Crystal, Space group, Method, Remark, Result
Au2GeSb, "Pmmn, orthorhombic", r2SCAN, -, unscreened free-electron (Drude) plasma energy 6.87 eV; lowest bulk plasmon energy 12.87 eV; localized surface plasmon resonance quality factor −ε1/ε2 at 633 nm 0.95; opaque-surface solar absorptance α_sol 24 %; VLT (10 nm film) 21 %; bandwidth of hyperbolic dispersion 0.00 eV
NbPd4Pt2, "P1, triclinic", r2SCAN, -, bare plasma frequency ωpl 2.70 eV; RMS Fermi velocity 2.66 ×10⁵ m/s; ρλ 19.6 ×10⁻¹⁶ Ω m²; min. plasma freq. 2.32 eV; maximum Drude plasma frequency 3.02 eV; ρλ product along the best axis 16.0 ×10⁻¹⁶ Ω m²
Tl3Tb2DySe6, "C2/m, monoclinic", HSE06, 4f levels left out, calculated E_gap 1.71 eV
MgNb3Ir4, "P4/mmm, tetragonal", r2SCAN, -, absorptive part ε2 of the interband dielectric function averaged from 800 to 2500 nm 22